Simulation summary

* cubic RbH (100) on top of cubic Si (100): r2SCAN+rVV10 interface separation energy 0.702 J/m^2, d_min (film–substrate) 1.52 Å, interface dipole barrier -1.72 eV
* In0.3125Al0.6875N/Al0.75Ga0.25N on GaN(0001): HSE06 with spin–orbit coupling Ec(Al0.75Ga0.25N) - Ec(In0.3125Al0.6875N) 1.16 eV, theoretical band gap of Al0.75Ga0.25N 4.54 eV
* cubic AlP (110)/chalcopyrite MgGeAs2 (100) interface: r2SCAN+rVV10 with HSE06 band edges Ev(AlP) - Ev(MgGeAs2) -0.627 eV, Ec(AlP) - Ec(MgGeAs2) 0.126 eV
* vertical CaFI/HfNI heterostructure of monolayers: HSE06 with r2SCAN's spin-orbit shift theoretical band gap of HfNI 1.37 eV, theoretical band gap of CaFI 5.25 eV
* cation-ordered rock-salt Li3NbO4 (110) on top of rhombohedral KErS2 (10-14), lattice match 2: r2SCAN+rVV10 interface separation energy 0.746 J/m^2, d_min (film–substrate) 2.27 Å, interface dipole barrier -0.501 eV
* monolayer ZrNCl in contact with Ta2Se: r2SCAN+rVV10 with HSE06 band edges (remark: this method failed a lab check: a barrier's change between two contacts, against spectra) Schottky barrier to the conduction band 0.188 eV, Schottky barrier to the valence band 2.69 eV
* hexagonal PbI2 (0001) [4H polytype] on top of tetragonal Nd2O2Te (103): r2SCAN+rVV10 interface separation energy 0.303 J/m^2, d_min (film–substrate) 3.36 Å, interface dipole barrier -0.200 eV
* α-Al (100) on top of cubic LuS (100): r2SCAN+rVV10 interface separation energy 1.51 J/m^2, d_min (film–substrate) 2.95 Å, Φ(Al) − Φ(LuS) 1.99 eV